Computed values

compound  symmetry  method  remark  lattice contribution to the thermal conductivity along a at 300 K (Boltzmann transport, r2SCAN functional) [W m⁻¹ K⁻¹]  component of the lattice thermal conductivity tensor along b at 300 K (DFT-r2SCAN, BTE) [W m⁻¹ K⁻¹]  κ_L,c(300 K) from DFT (r2SCAN) + phonon BTE [W m⁻¹ K⁻¹]  isotropic average of the lattice thermal conductivity tensor at 300 K without isotopic disorder (phonon Boltzmann equation, r2SCAN meta-GGA) [W m⁻¹ K⁻¹]  maximum directional lattice thermal conductivity at 300 K from the Boltzmann transport equation with r2SCAN [W m⁻¹ K⁻¹]
MnPb₂S₁₄Tm₆  P3  DFT-r2SCAN  without scattering by spins  0.56  0.56  0.83  0.65  0.83